At the HSE06 (partly with r²SCAN force constants) + T-matrix and Boltzmann transport level, a Ru atom occupying an In lattice site in bixbyite indium(III) oxide (Ia-3) (S$_6$-symmetric In site, charge +2, 3 unpaired electrons, free-carrier scattering excluded, 1×10²⁰ defects cm⁻³) (remark: the same calculation in r2SCAN missed its lab check on dopants that give free carriers; leaves out scattering by the defect's spin or reorientation; the change in the bonds probably reaches beyond the atoms calculated) shows a phonon thermal conductivity at room temperature with the defect's mass mismatch but unchanged force constants of 12.7 W/(m·K).
At the r²SCAN on r²SCAN+rVV10 geometries level, a slab model of the tetragonal Hf$_{0.5}$Zr$_{0.5}$O$_2$ (110) surface (P42/nmc, free-standing, 6 cation layers) (indexed with a = 3.6 Å, b = 3.6 Å, c = 5.2 Å, Hf and Zr on alternating planes, each surface with 2 × (2 F in place of one O) per 26 Å²) (remark: not checked against measurements; the bare film is only metastable; it may have no barrier to the lower form; only metastable) shows an energy of the exchange reaction between the bare film and HF, evolving H$_2$O, per O replaced by 2 F (negative if exothermic) of -2.812 eV.
According to r²SCAN+rVV10, the band of the bend of OH bonded to Hf and Zn (the higher in wavenumber of 2 such; one mode per cell) at the reacting site after the step O-H* + HfCl4 → O-HfCl3* + HCl on hydroxylated wurtzite ZnO(0001), with 5.6 bridging OH per nm² (1.1 nm² cell) (remark: not checked against measurements; the slab has an unscreened polarization field; the product may have lower forms) has a surface-normal component of the infrared intensity per cell of 25 km/mol.
At the r²SCAN molecular dynamics level, one impact of a neutral 25 eV N atom on bare Si(100), with buckled dimers (p(2×2)) (incident along the normal, on a line that passes 1.79 Å from Si at the top and 0.84 Å from Si 1.4 Å below the top, slab at 0 K, depths below the host's highest atom, negative above it) (remark: one trajectory, not a mean) shows an E$_{kin}$,slab(t = 0.5 fs) of 0.00 eV, an E$_{kin}$,slab(t = 3.9 fs) of 0.00 eV, an E$_{kin}$,slab(t = 7.3 fs) of 0.00 eV, an E$_{kin}$,slab(t = 10.6 fs) of 0.02 eV, an E$_{kin}$,slab(t = 13.9 fs) of 0.06 eV and an E$_{kin}$,slab(t = 17.1 fs) of 0.09 eV.
According to HSE06, extra O atom at an interstitial site near the amorphous HfO$_2$/amorphous InGaZnO$_4$ interface (3.2 Å into the amorphous HfO2 from interface 2, bonded to 1 Hf + 1 O at charge +2, bonded to 1 Ga + 2 In + 1 Zn at charge -2) (remark: one site in one model; the defect moves or rebonds away from this site; not converged with the cell's size; its depth differs with its charge; this method missed its lab check; includes rebonding) has a total mass-weighted displacement, 0/-2 of 29.2 amu^½ Å.
According to RPBE on rescaled r²SCAN geometries, cleavage fracture on (311) planes in rhodium metal (Rh) (Fm-3m) (cleaved between atomic layers spaced 1.15 Å apart) (remark: not checked against measurements; may be of another magnetic state) has a relaxed cleavage energy (sum over both faces, 1×1 cell) of 4.36 J/m^2, a rigid decohesion energy (sum over both surfaces, no relaxation) of 4.54 J/m^2 and a maximum traction under rigid separation (estimated at the r2SCAN peak-traction opening) of 28.5 GPa.
According to LAK on r²SCAN geometries, an O atom (bonded to 2 In and 3 Zn; to 1 In and 3 Zn without the defect; 3.54 Å from the defect) at an O vacancy holding one H (charge +1; as H on metal; the missing O was bonded to 1 Ga and 3 Zn; nearest metals Zn at 1.8 Å, Zn at 2.0 Å, Zn at 2.3 Å, Ga at 2.9 Å and Zn at 3.4 Å) in amorphous In-Ga-Zn oxide (In:Ga:Zn = 2:1:3) (remark: such values missed their lab check; a learned potential made the glass) has a ¹⁷O quadrupolar coupling constant C_Q of 1.52 MHz.
At the r²SCAN+rVV10 level, the etch step (*O)SiF3 + Cl2(g) → *OCl + SiClF3(g) (Cl2 breaking the last Si-O back bond; once the site has reacted with 3 HF) on bare α-quartz SiO2(0001), closed by siloxane bridges (1.44 nm² cell) shows a change Δp in the outward component of the cell's electric dipole moment from the starting surface to the activated complex of 0.28 e Å and an outward surface dipole change per cell from before to after the step, with any gas-phase product removed of 0.15 e Å.